- Ba₂HgTe₂ in P4/nmm: G0W0@r²SCAN (with r²SCAN's spin-orbit coupling added) calculated smallest direct gap from G0W0 with spin-orbit coupling 2.10 eV, calculated Eg,dir − Eg (G0W0+SOC) 0.35 eV
- Li2Ca2MgSn2Te6 in R3m: G0W0@r²SCAN (with r²SCAN's spin-orbit coupling added) calculated smallest direct gap from G0W0 with spin-orbit coupling 1.25 eV, calculated Eg,dir − Eg (G0W0+SOC) 0.00 eV
- Cd2SiTe4 in I-4: G0W0@r²SCAN (with r²SCAN's spin-orbit coupling added) calculated smallest direct gap from G0W0 with spin-orbit coupling 1.85 eV, calculated Eg,dir − Eg (G0W0+SOC) 0.00 eV
- K3BiO in P21/m: G0W0@r²SCAN (with r²SCAN's spin-orbit coupling added) calculated smallest direct gap from G0W0 with spin-orbit coupling 1.43 eV, calculated Eg,dir − Eg (G0W0+SOC) 0.03 eV
- SrTeSe2 in P-421m: G0W0@r²SCAN (with r²SCAN's spin-orbit coupling added) calculated smallest direct gap from G0W0 with spin-orbit coupling 1.97 eV, calculated Eg,dir − Eg (G0W0+SOC) 0.10 eV
- K2PbSnBr2Cl4 in P21/m: G0W0@r²SCAN (with r²SCAN's spin-orbit coupling added) calculated smallest direct gap from G0W0 with spin-orbit coupling 4.52 eV, calculated Eg,dir − Eg (G0W0+SOC) 0.17 eV
- Zn2AlSbTe2 in Cc: G0W0@r²SCAN (with r²SCAN's spin-orbit coupling added) calculated smallest direct gap from G0W0 with spin-orbit coupling 2.25 eV, calculated Eg,dir − Eg (G0W0+SOC) 0.00 eV
- Cd₃BeTe₄ in P-43m: G0W0@r²SCAN (with r²SCAN's spin-orbit coupling added) calculated smallest direct gap from G0W0 with spin-orbit coupling 2.12 eV, calculated Eg,dir − Eg (G0W0+SOC) 0.00 eV
- RbKPbSnBr₂Cl₄ in P2₁/m: G0W0@r²SCAN (with r²SCAN's spin-orbit coupling added) calculated smallest direct gap from G0W0 with spin-orbit coupling 4.07 eV, calculated Eg,dir − Eg (G0W0+SOC) 0.06 eV
- Cs2HfI6 in Fm-3m: G0W0@r²SCAN (with r²SCAN's spin-orbit coupling added) calculated smallest direct gap from G0W0 with spin-orbit coupling 3.82 eV, calculated Eg,dir − Eg (G0W0+SOC) 0.00 eV
- potassium ditungstate (K₂W₂O₇) in Cmce: G0W0@r²SCAN (with r²SCAN's spin-orbit coupling added) calculated smallest direct gap from G0W0 with spin-orbit coupling 6.21 eV, calculated Eg,dir − Eg (G0W0+SOC) 0.01 eV
- LiMgTaO₄ in P4₁22: G0W0@r²SCAN (with r²SCAN's spin-orbit coupling added) calculated smallest direct gap from G0W0 with spin-orbit coupling 7.11 eV, calculated Eg,dir − Eg (G0W0+SOC) 0.03 eV
- Mg6AsPN2 in Imm2: G0W0@r²SCAN (with r²SCAN's spin-orbit coupling added) calculated smallest direct gap from G0W0 with spin-orbit coupling 2.72 eV, calculated Eg,dir − Eg (G0W0+SOC) 0.00 eV
- Ca3CdO4 in Pm-3m: G0W0@r²SCAN (with r²SCAN's spin-orbit coupling added) calculated smallest direct gap from G0W0 with spin-orbit coupling 3.93 eV, calculated Eg,dir − Eg (G0W0+SOC) 0.93 eV
- K₇LiPb₈O₁₂ in R3: G0W0@r²SCAN (with r²SCAN's spin-orbit coupling added) calculated smallest direct gap from G0W0 with spin-orbit coupling 2.82 eV, calculated Eg,dir − Eg (G0W0+SOC) 0.02 eV
- BaMgCdTe₃ in Cmcm: G0W0@r²SCAN (with r²SCAN's spin-orbit coupling added) calculated smallest direct gap from G0W0 with spin-orbit coupling 2.35 eV, calculated Eg,dir − Eg (G0W0+SOC) 0.25 eV
- AgAlTeS in I2₁2₁2₁: G0W0@r²SCAN (with r²SCAN's spin-orbit coupling added) calculated smallest direct gap from G0W0 with spin-orbit coupling 2.37 eV, calculated Eg,dir − Eg (G0W0+SOC) 0.17 eV
- HfGe4O10 in C2/m: G0W0@r²SCAN (with r²SCAN's spin-orbit coupling added) calculated smallest direct gap from G0W0 with spin-orbit coupling 6.45 eV, calculated Eg,dir − Eg (G0W0+SOC) 0.09 eV
- Zn2AlSbSe2 in Imm2: G0W0@r²SCAN (with r²SCAN's spin-orbit coupling added) calculated smallest direct gap from G0W0 with spin-orbit coupling 1.89 eV, calculated Eg,dir − Eg (G0W0+SOC) 0.00 eV
- LiMgZnAlS₄ in I-4: G0W0@r²SCAN (with r²SCAN's spin-orbit coupling added) calculated smallest direct gap from G0W0 with spin-orbit coupling 5.35 eV, calculated Eg,dir − Eg (G0W0+SOC) 0.00 eV
- GaAlSe₃ in Cmc2₁: G0W0@r²SCAN (with r²SCAN's spin-orbit coupling added) calculated smallest direct gap from G0W0 with spin-orbit coupling 3.07 eV, calculated Eg,dir − Eg (G0W0+SOC) 0.05 eV
- Li2SrGeS4 in I-42m: G0W0@r²SCAN (with r²SCAN's spin-orbit coupling added) calculated smallest direct gap from G0W0 with spin-orbit coupling 4.09 eV, calculated Eg,dir − Eg (G0W0+SOC) 0.00 eV
- MoTeF₁₀ in P2₁: G0W0@r²SCAN (with r²SCAN's spin-orbit coupling added) calculated smallest direct gap from G0W0 with spin-orbit coupling 5.85 eV, calculated Eg,dir − Eg (G0W0+SOC) 0.02 eV
- Ga₃Al₂O₆(AsO₄) in Pmn2₁: G0W0@r²SCAN (with r²SCAN's spin-orbit coupling added) calculated smallest direct gap from G0W0 with spin-orbit coupling 6.30 eV, calculated Eg,dir − Eg (G0W0+SOC) 0.02 eV